DFT results

| Compound | Symmetry | Case | Theory | Remark | Energy relative to the Pnma structure [meV/atom] |
|---|---|---|---|---|---|
| NiSi | P63/mmc | - | LDA | doubtful: it includes the strain energy of another functional's geometry | 548.2 |
| rock-salt SnS | Fm-3m | - | PBEsol | doubtful | 35.05 |
| Fe2P-type BaI2 | - | - | PBE+D3 | doubtful: it includes the strain energy of another functional's geometry | 5.80 |
| ZrO2 | C2/m | - | SevenNet-0 (machine-learned potential) | - | -106.8 |
| corundum-type Ti2O3 | R-3c | - | PET-OMat-S (machine-learned potential) | - | -7.83 |
| AgTe | F-43m | - | MACE-MPA-0 (machine-learned potential) | - | 108.1 |
| BiF3 | P63/mmc | - | PBE+D3(BJ) | - | 45.01 |
| α-Ca2SiO4 | P-3m1 | - | PBEsol | - | 134.5 |
| ThSi | P63/mmc | optimized from the NiAs prototype | MACE-MPA-0 (machine-learned potential) | - | 383.2 |
| KTaO3 | Cmcm | - | vdW-DF-cx | doubtful: it includes the strain energy of another functional's geometry | 14.22 |
| cubic PbZrO3 | - | - | MACE-MPA-0 (machine-learned potential) | - | 49.68 |
| zinc-blende MnAs | - | - | MACE-MPA-0 (machine-learned potential) | - | 437.9 |
| SrZrO3 | P4/mbm | - | r2SCAN+rVV10 | doubtful: it includes the strain energy of another functional's geometry | 17.15 |
| anatase TiO2 | I41/amd | - | MACE-MPA-0 (machine-learned potential) | doubtful | 5.36 |
| NiAs-type CoAs | - | - | WC | doubtful: it includes the strain energy of another functional's geometry | 30.67 |
| PtSi | P63/mmc | - | SCAN | doubtful: it includes the strain energy of another functional's geometry | 73.01 |
| Mg2SiO4 | Pbam | - | SevenNet-0+D3(BJ) (machine-learned potential) | - | 129.4 |
| VO2 | I41/amd | - | MACE-MPA-0 (machine-learned potential) | - | -10.05 |
| Ni2In-type CaH2 | P63/mmc | - | WC | doubtful: it includes the strain energy of another functional's geometry | 44.48 |
| IrSi | F-43m | - | PET-OMAD-S (machine-learned potential) | - | 661.9 |
| GeS | P63/mmc | - | PBE | doubtful: it includes the strain energy of another functional's geometry | 114.9 |
| BaSi2 | P6/mmm | - | rSCAN | doubtful: it includes the strain energy of another functional's geometry | 62.49 |
| CsPbBr3 | I4/mcm | - | PET-OMAD-S (machine-learned potential) | - | 6.38 |
| YVO3 | P63/mmc | - | PET-OMat-S (machine-learned potential) | - | 89.21 |
| HgO | Imm2 | - | r2SCAN | doubtful: it includes the strain energy of another functional's geometry | 170.4 |
| GeSe | P63/mmc | - | r2SCAN | doubtful: it includes the strain energy of another functional's geometry | 127.4 |
| HAlO2 | Pmn21 | - | r2SCAN+D3(BJ) | doubtful: it includes the strain energy of another functional's geometry | 23.44 |
| beta-MoGe2 | I4/mmm | - | PBE | doubtful: it includes the strain energy of another functional's geometry | 20.77 |
| NiGe | F-43m | - | WC | doubtful: it includes the strain energy of another functional's geometry | 662.2 |
| NaCl-type SnSe | - | - | r2SCAN+rVV10 | doubtful | 27.94 |
| CsPbI3 | I4/mcm | - | PBE | doubtful: it includes the strain energy of another functional's geometry | 14.59 |
| Sb2Te3 | Immm | - | SevenNet-l3i5 (machine-learned potential) | doubtful: it includes the strain energy of another functional's geometry | 87.92 |